Computed values

bare (0001) face of ruthenium, reaction MoCl5 → MoCl4* + Cl* at a full inhibitor layer of acetylacetone (enol) (bound by Hacac → C5H7O2* + ½ H2; 2.5 per nm²), slab cell with a surface area of 1.57 nm²
functional: r²SCAN+rVV10
remark: not checked against measurements; the inhibitors move aside, over an unknown barrier
final-state energy with products adsorbed, relative to reactants at infinite separation: -3.89 eV

the reaction NH3* → NH2* + H* on Si-terminated C49-TiSi2(021) (axes a < c < b)
functional: r²SCAN+rVV10//rev-vdW-DF2
remark: not checked against measurements
ΔE$_{rxn}$ (species adsorbed separately): -1.22 eV

step in which adsorbed CH$_{3}$NC(CH$_{3}$)NCH$_{2}$O and adsorbed O react to give adsorbed CH$_{3}$NC(CH$_{3}$)NCHO and adsorbed OH on Cu(111)
functional: optB88-vdW//rev-vdW-DF2
remark: not checked against measurements
ΔE$_{rxn}$ (species adsorbed separately): -0.90 eV

bare W(110), reaction [C6H4N3]H* + HfCp(NMe2)3 → [C6H4N3]Hf(C5H5)(NMe2)2* + HNMe2 (HfCp(NMe2)3 = (cyclopentadienyl)tris(dimethylamido)hafnium) at a full inhibitor layer of benzotriazole (bound by benzotriazole → C6H5N3*; 2.0 per nm²), 1.48 nm² cell
functional: rev-vdW-DF2//r²SCAN+rVV10
remark: not checked against measurements
reaction energy from the separated reactants to the separated products: -0.52 eV

clean (001) surface of silicon with 2×1 periodicity, reaction 2 As (top layer) → As2(g) + a dimer vacancy (desorption of a group V dimer) at the two atoms of one dimer (bare As and bare As), lateral cell area of 2.36 nm²
functional: rev-vdW-DF2//r²SCAN+rVV10
remark: not checked against measurements; its electronic state is in doubt
overall reaction energy, products separated: 4.93 eV

the reaction cyclo[CH2CH2CHCHCH]* → CpH* + H* on Mo/N-terminated β-Mo2N(001)
functional: optB88-vdW//rev-vdW-DF2
remark: not checked against measurements
ΔE$_{rxn}$ (species adsorbed separately): -0.31 eV

bare (110) face of molybdenum, reaction MoCl5 → MoCl4* + Cl* at a full inhibitor layer of 1-hexyne (bound by BuCCH → C6H9* + ½ H2; 5.9 per nm²), less one molecule per cell,, slab cell with a surface area of 1.54 nm²
functional: optB88-vdW//r²SCAN+rVV10
remark: not checked against measurements; other bonds change too; the inhibitors move aside, over an unknown barrier
final-state energy with products adsorbed, relative to reactants at infinite separation: -1.77 eV

amorphous HfO$_{2}$ with 6.7×10¹⁴ OH/cm², reaction [CH3O3S]* + HfCp(NMe2)3 → NMe2* + [CH3O3S]Hf(C5H5)(NMe2)2* (HfCp(NMe2)3 = (cyclopentadienyl)tris(dimethylamido)hafnium) at a full inhibitor layer of methanesulfonic acid (bound by MeSO3H + OH* → CH3SO3* + H2O; 4.2 per nm²), slab cell with a surface area of 1.19 nm²
functional: HSE06-D3(BJ)//r²SCAN+rVV10
remark: not checked against measurements; in the adsorbed product the ligand only bridges to the surface; one patch of a glass that a learned potential made; other bonds change too
final-state energy with products adsorbed, relative to reactants at infinite separation: -0.39 eV

the reaction cyclo[CH(SiH2)CHCHCHCH]* → cyclo[CH(SiH)CHCHCHCH]* + H* on Co/Si-terminated CoSi(100)
functional: optB88-vdW//rev-vdW-DF2
remark: not checked against measurements
ΔE$_{rxn}$ (species adsorbed separately): 0.36 eV

the reaction Ta(CH3)2NCl2* → Ta(CH3)2Cl2* + N* on N-terminated ε-TaN(10-11)
functional: rev-vdW-DF2
remark: this method puts whole depositions too far uphill
ΔE$_{rxn}$ (species adsorbed separately): 0.37 eV

reaction Ir(acac)* + O* → Ir* + CH3C(O)2CHC(CH3)O* on Ir(111), acac: acetylacetonate
functional: optB88-vdW//rev-vdW-DF2
remark: this method puts whole depositions too far uphill
ΔE$_{rxn}$ (species adsorbed separately): 0.67 eV

SiClN(CH$_{3}$)$_{2}$(ads) → SiN(CH$_{3}$)$_{2}$(ads) + Cl(ads) on Si-terminated IrSi(011) (axes b < a < c)
functional: RPBE//rev-vdW-DF2
remark: not checked against measurements
ΔE$_{rxn}$ (species adsorbed separately): 0.37 eV

methylated amorphous SiO$_{2}$ as a model for SiOCH, with 2.8 Si–CH$_{3}$ nm⁻² and 1.4 OH nm⁻², reaction O-H* + MoCp2H2 → O-MoH2(C5H5)* + CpH (MoCp2H2 = bis(cyclopentadienyl)dihydridomolybdenum), slab cell with a surface area of 1.45 nm²
functional: optB88-vdW//r²SCAN+rVV10
remark: not checked against measurements; one patch of a glass that a learned potential made; the slab may have a lower form
final-state energy with products adsorbed, relative to reactants at infinite separation: -0.51 eV
reaction energy from the separated reactants to the separated products: 0.95 eV
ΔE$_{r}$ for non-interacting reactants going to non-interacting products, with the surface annealed: 0.68 eV
desorption energy of the gaseous by-product: 1.46 eV

surface decomposition of CNH$_{2}$* to CNH* + H* on the Si termination of tetragonal-phase WSi$_{2}$(112)
functional: rev-vdW-DF2
remark: not checked against measurements; the surface itself rearranges
ΔE$_{rxn}$ (species adsorbed separately): -0.25 eV

surface reaction CH$_{3}$CH(CH$_{3}$)NC(CH$_{3}$)NC(CH$_{3}$)CH$_{3}$_ads → CH$_{3}$CH(CH$_{3}$)NC(CH$_{3}$)NC(CH$_{2}$)CH$_{3}$_ads + H_ads on NiAl(110), Al/Ni termination
functional: RPBE//rev-vdW-DF2
remark: not checked against measurements
ΔE$_{rxn}$ (species adsorbed separately): -0.07 eV

organosilicate glass (SiCOH) with two methyl groups to three Si (modelled as Si27C18O45H54), reaction Si-CH3 + HF → Si-F + CH4 of one molecule with one Si-CH3 bond, at one 1.83 Å bond picked as typical, with the attacked Si bonded to 3 O and 1 C, and the leaving C to 3 H and 1 Si at angles of 110°, 110° and 113° to the bond
functional: PBE0-D3(BJ) on r²SCAN+rVV10 geometries
remark: the same calculation in r2SCAN+rVV10 missed its lab check on reaction energies; the glass is a bond-switching model
net reaction energy (zero at infinitely separated molecule and glass, byproduct evolved as free gas, exothermic negative): -1.40 eV